* Sr8Bi4OF2 (I4/mmm), (114) surface: r2SCAN meta-GGA surface energy 0.56 J/m²
* Mn2CoB2 (P4/mbm), (301) surface: r2SCAN meta-GGA surface energy 2.93 J/m²
* Ti4TaOs (C2/m), (10-1) surface: r2SCAN meta-GGA surface energy 2.20 J/m²
* BaAg2SiS4 (I-42m), (001) surface: r2SCAN+rVV10 (remark: may be polar) surface energy 0.90 J/m²
* (100) BPSi2 surface (Pna2_1): r2SCAN meta-GGA surface energy 1.49 J/m²
* (001) Ag2SiTe4Zn surface (I-42m): r2SCAN+rVV10 (remark: may be polar) surface energy 0.92 J/m²
* (01-1) LiO9P3Pb surface (P-1): r2SCAN+rVV10 surface energy 0.44 J/m²
* ErMn2Si2 (I4/mmm), (104) surface: r2SCAN meta-GGA surface energy 1.76 J/m²
* Ca2BeN2 (P21/c), (010) surface: r2SCAN meta-GGA surface energy 0.89 J/m²
* (010) BeCd3S4 surface (Pmn2_1): r2SCAN+rVV10 surface energy 0.56 J/m²
* (100) Au2O3Si surface (Cmcm): r2SCAN meta-GGA (remark: may be polar) surface energy 0.70 J/m²
* (211) CaIn4Rh surface (Pmma): r2SCAN meta-GGA surface energy 0.85 J/m²
* (110) Ca3CdTe4 surface (P-43m): r2SCAN meta-GGA surface energy 0.35 J/m²
* (110) AlNiTa4 surface (P4/mcc), no spin: r2SCAN meta-GGA surface energy 2.98 J/m²
* Lu2O2(O2) (C2/m), (201) surface: r2SCAN meta-GGA surface energy 1.17 J/m²
* (110) Ag3Al5Ba surface (Cmcm): r2SCAN meta-GGA (remark: perhaps lowered by a distortion) surface energy 0.97 J/m²
* (10-11) Ge4LaRh6 surface (P-6m2): r2SCAN meta-GGA surface energy 1.73 J/m²
* (011) CaGa2S4 surface (Fddd): r2SCAN meta-GGA surface energy 0.46 J/m²
* (010) Br3INb surface (Immm): r2SCAN+rVV10 surface energy 0.15 J/m²
* (01-18) Sb8Te3 surface (R-3m): r2SCAN+rVV10 surface energy 0.47 J/m²
* Nb4ZnSi (P4/mcc), (310) surface: r2SCAN meta-GGA surface energy 2.50 J/m²
* Ti2Nb3Mo4 (P-3m1), (11-21) surface: r2SCAN+rVV10 surface energy 2.96 J/m²
* (11-20) SbTl surface (P6_3mc): r2SCAN meta-GGA surface energy 0.25 J/m²
* (10-1) Na3O6SbZn2 surface (C2/m): r2SCAN meta-GGA surface energy 0.82 J/m²
* (0001) CoFe surface (R-3m): r2SCAN meta-GGA surface energy 2.45 J/m²
* (105) Al2Cu3Pd4 surface (I4/mmm): DFT (PBEsol) surface energy 1.82 J/m²
* (1-10) Li3Nb4O12Zn surface (P1): r2SCAN meta-GGA surface energy 1.01 J/m²
* (11-22) KPZn surface (P6_3/mmc): r2SCAN meta-GGA surface energy 0.57 J/m²
* (100) cubic perovskite O3SnSr surface: r2SCAN meta-GGA surface energy 1.26 J/m²
* (10-12) AgAs2LaZn surface (P3m1): r2SCAN meta-GGA surface energy 0.57 J/m²
* (011) Cu2Se3 surface (Pmma): r2SCAN meta-GGA surface energy 0.26 J/m²
* (013) SSbSc2 surface (Pnma): r2SCAN+rVV10 surface energy 1.12 J/m²